DFT results

At the HSE06 hybrid DFT level, strontium pyroniobate (space group C2/m) shows a computed direct gap Eg,dir of 5.874 eV. Experimentally, Sr2Nb2O7 ((110) layered perovskite, Cmc21) has a band gap of 4.1 eV. According to OFR2, ZrV₃C₄ (space group R-3m) has an average DOS within approximately ±0.4 eV of the Fermi level of 0.487 states/eV per atom. According to rVV10, a neutral Ta vacancy in ScTaO4 (space group P2/m) (24-atom cell) (remark: doubtful: the cell, or its vacuum, may be too small for this result) has a M_tot per cell of 1 μB and a highest spin magnetic moment among all atomic sites of 0.601 μB. At the PET-OMat-S (machine-learned potential) level, As substituting for Co in B2 CoFe (space group Pm-3m) (1 in 16) shows an energy of substitution of 0.60 eV.